First-principles data

We ran rev-vdW-DF2 on the Pt2TiZrSi2 (010) surface in Pmc21 (t_film = 22.3 Å) and found that its density of states within about 0.2 eV of the Fermi level is 0.467 states/eV per atom.
We ran DFT-PBEsol on Mg2Pt6B in Fm-3m and found that its density of states within about 0.4 eV of the Fermi level is 0.486 states/eV per atom.
When the AlPd4 (001) surface in P213 (t_film = 9.9 Å) is calculated with DFT (LDA) (remark: doubtful: it includes the strain energy of another functional's geometry), the surface energy is 2.14 J/m2.
We ran DFT-r2SCAN on a Ge substitutional on P (site 3 of 10) in BaSi7P10 in P1 (1 out of 20) and found that its net spin moment of the cell is 0.997 μB and its largest spin moment on one atom is 0.282 μB.
We ran DFT-r2SCAN on a P substitutional on Bi in CaMg2AsBi in P3m1 (1 out of 9) and found that its theoretical widest gap near the Fermi level is 1.228 eV and its theoretical gap between filled and empty levels is 1.228 eV.
We ran SOGGA on an isolated sheet of GaInSSe and found that its electron affinity is 4.56 eV.
When Se substituting for I (site 1 of 2) in S4O15I2 in P1 (16.7% Se) is calculated with r2SCAN+rVV10 (remark: doubtful: differences from other cells or methods may come from unequal k-meshes, smearings or other settings), the largest spin moment on one atom is 0.262 μB.
We ran N12 on the Zn2RuHf3 (110) surface in P4/mmm (t_film = 4.6 Å) (remark: doubtful: it includes the strain energy of another functional's geometry) and found that its surface energy is 2.01 J/m2.